{"compound": "SiO2 on relaxed Si0.25Ge0.75(001)", "system": "Si atom (bonded to 4 O at 1.59 to 1.61 Å; 5.8 Å into the amorphous SiO2 from the interface) in a stack", "method": "HSE06 hybrid DFT", "remark": "one small model of the interface; the alloy is an ordered stand-in", "intrinsic-atomic-orbital (IAO) charge of Si (ground state) [e]": 1.85}
{"compound": "gaseous NbCl5", "system": "name: niobium pentachloride", "method": "B2GP-PLYP-D3(BJ)//ωB97X-D3(BJ)", "remark": "not checked against measurements", "vertical ionization energy [eV]": 11.20, "adiabatic ionization energy [eV]": 10.15, "vertical electron affinity [eV]": 2.74, "adiabatic electron affinity [eV]": 3.07, "anion vertical detachment energy [eV]": 3.23}
{"compound": "reaction 3/2 Al(CH3CH(CH2)CH3)3(g) + CoCp2(g) → CoAl(s) + 1/2 AlCp(g) + 3/2 CpH(g) + 3/2 CH3CH(CH3)CH3(g) + 3 CH3C(CH2)CH3(g)", "method": "RPBE//rev-vdW-DF2", "remark": "this method missed its lab check, putting depositions too far uphill", "electronic reaction energy [eV]": -1.23, "reaction free energy with each gas at 1 bar (200 °C) [eV]": -4.29, "reaction free energy with each gas at 1 bar (300 °C) [eV]": -4.89, "reaction free energy with each gas at 1 bar (400 °C) [eV]": -5.47}
{"compound": "an adlayer of CHC on Si/Ti-terminated Ti5Si3(0001)", "system": "1.44 nm² cell", "method": "optB88-vdW//rev-vdW-DF2", "remark": "not checked against measurements; its magnetic state may differ from rev-vdW-DF2's", "mean formation energy per adsorbate (4.2 per nm², against CH4(g) and H2(g)) [eV]": 2.06}
{"compound": "cubic Dy2O3", "system": "N incorporated on the O sublattice", "method": "HSE06 hybrid DFT", "remark": "not checked against measurements", "emission width at 300 K (electron capture at charge 0) [eV]": 0.63}
{"compound": "the aqueous equilibrium [VO2(OH)2]⁻ + C2H2O4 ⇌ [VO2(C2O4)(H2O)]⁻ + H2O", "system": "ligand, in any protonation state: oxalate", "method": "ωB97M-V/SMD//B3LYP-D4 with no outer waters", "remark": "not checked against measurements, and ωB97M-V/SMD's mean absolute error on binding constants is 8.1 log units", "log10 of the equilibrium constant at 25 °C": 7.6, "standard Gibbs energy of reaction at 25 °C [kJ/mol]": -43.2}
{"compound": "ZnO", "space_group": "P63mc", "system": "Co on Zn's site at the prismatic stacking fault on (11-20), with a shift of 1/2[1-101], charge 0", "method": "HSE06 on r2SCAN geometries", "remark": "not checked against measurements", "segregation energy (on the site nearest the fault plane, negative if bound) [eV]": -0.013}
{"compound": "amorphous 2:1:2 indium-gallium-zinc oxide", "system": "O atom (bonded to 1 In and 3 Zn; 3.42 Å from the defect) at interstitial H (charge -1; as H on metal; nearest metals In at 1.9 Å, In at 2.0 Å, Zn at 3.1 Å, Zn at 3.3 Å and Zn at 3.5 Å)", "method": "LAK on r2SCAN geometries", "remark": "such values missed their lab check; a learned potential made the glass; usually not the lowest form at this charge; includes a lasting rearrangement of the glass", "quadrupole coupling C_Q of ¹⁷O [MHz]": -2.45}